DFT results

| Compound | Symmetry | Method | Bulk elastic modulus [GPa] |
|---|---|---|---|
| MgZn2Hg2Te5 | Imm2 | MACE-MPA-0 (machine-learned potential) | 38 |